Task: estimate the r²SCAN+rVV10 result for triclinic C14H24Br3CoN4 (P-1).
Answer: mean Bader charge (N) -1.23 e, mean Bader charge (H) 0.07 e, mean Bader charge (Co) 1.19 e, mean Bader charge (C) 0.27 e and mean Bader charge (Br) -0.56 e

Q: What does r²SCAN+rVV10 give for RbLiPbCl6 (P312)?
A: The mean Bader charge (Rb) is 0.89 e, the mean Bader charge (Li) is 0.91 e, the mean Bader charge (Pb) is 1.78 e and the mean Bader charge (Cl) is -0.60 e.